With PBEsol on HSE06 geometries, we obtain for As on Si's site next to Pt on Si's site in diamond cubic Si in Fd-3m (charge 0, spin 1/2, about Cs symmetry, nucleus: As with 3 Si at 2.37 to 2.38 Å and 1 Pt at 2.43 Å, part of the defect, 2.43 Å from the atom with the most spin) a ⁷⁵As nuclear quadrupole coupling constant of -103 MHz and a local spin population from Voronoi analysis of 0.017 electrons. Calculations on the P_Ga defect in gallium arsenide (charge +1, spin 1/2, about C3v symmetry, nucleus: As with 1 P at 2.46 Å and 3 Ga at 2.48 to 2.49 Å, with the most spin, mean of 3 alike) with HSE06 yield a ⁷⁵As nuclear quadrupole coupling constant of 137 MHz, an EFG asymmetry parameter η of 0.08, a local spin population from Voronoi analysis of 0.164 electrons, an atomic s spin population ρ_s (PAW sphere) of 0.012 electrons, a N_p↑ − N_p↓ in the atom's PAW sphere of 0.077 electrons and a d-orbital spin population in the atom's PAW sphere of 0.001 electrons. With PBEsol on HSE06 geometries, we obtain for the As_Si-Fᵢ associate in α-quartz silica in #154 (charge -1, spin 1/2, about C1 symmetry, nucleus: As with 4 O at 1.77 to 1.86 Å and 1 F at 1.84 Å, part of the defect and with the most spin) (remark: this charge is never the stable one) a ⁷⁵As nuclear quadrupole coupling constant of -54.6 MHz and a local spin population from Voronoi analysis of 0.394 electrons. With DD-PBE0 on HSE06 geometries, we obtain for As on N's site in beta-Si3N4 in P63/m (charge -1, spin 1/2, on the N site with 3 Si at a mean 1.74 Å, about C1 symmetry, nucleus: As with 3 Si at 2.15 to 2.25 Å, part of the defect, 2.25 Å from the atom with the most spin) (remark: this charge is never the stable one) a ⁷⁵As nuclear quadrupole coupling constant of 48.5 MHz and a local spin population from Voronoi analysis of 0.005 electrons. Calculations on As on N's site in wurtzite GaN in P63mc (charge +1, spin 1/2, about C1 symmetry, nucleus: As with 4 Ga at 2.28 to 2.36 Å, part of the defect and with the most spin) with r2SCAN on HSE06 geometries yield a ⁷⁵As nuclear quadrupole coupling constant of 188 MHz and a local spin population from Voronoi analysis of 0.322 electrons. Calculations on As on Al's site in α-Al2O3 in R-3c (charge -3, spin 1/2, about C1 symmetry, nucleus: As with 2 O at 1.99 to 2.01 Å, part of the defect and with the most spin) with r2SCAN on HSE06 geometries (remark: this charge is never the stable one; the sign means little, as η is near 1) yield a ⁷⁵As nuclear quadrupole coupling constant of -442 MHz. With PBEsol on HSE06 geometries, we obtain for the As_O defect in monoclinic hafnium oxide in #14 (charge +2, spin 1/2, on the O site with 3 Hf at a mean 2.08 Å, about C1 symmetry, nucleus: As with 1 O at 1.91 Å and 3 Hf at 2.56 to 2.83 Å, part of the defect and with the most spin) (remark: this charge is never the stable one) a ⁷⁵As nuclear quadrupole coupling constant of -339 MHz and a local spin population from Voronoi analysis of 0.468 electrons. With HSE06, we obtain for the As_Si-V_Si associate in 4H-silicon carbide (4H polytype, charge -1, spin 1, on the quasi-cubic site of Si and the quasi-cubic site of Si, about C1 symmetry, nucleus: As with 4 C at 1.82 to 1.95 Å, part of the defect, 4.88 Å from the atom with the most spin) a ⁷⁵As nuclear quadrupole coupling constant of -83.8 MHz, an EFG asymmetry parameter η of 0.10, a local spin population from Voronoi analysis of 0.001 electrons and a d-orbital spin population in the atom's PAW sphere of 0.001 electrons. With HSE06, we obtain for the As_O defect in monoclinic gallium oxide (charge +2, spin 1/2, on the O site with 3 Ga at a mean 1.91 Å, about C1 symmetry, nucleus: As with 1 O at 1.83 Å and 2 Ga at 2.31 to 2.48 Å, part of the defect and with the most spin) (remark: this charge is never the stable one) a ⁷⁵As nuclear quadrupole coupling constant of -341 MHz, an EFG asymmetry parameter η of 0.58, a local spin population from Voronoi analysis of 0.563 electrons, an atomic s spin population ρ_s (PAW sphere) of 0.009 electrons, a N_p↑ − N_p↓ in the atom's PAW sphere of 0.335 electrons and a d-orbital spin population in the atom's PAW sphere of 0.004 electrons.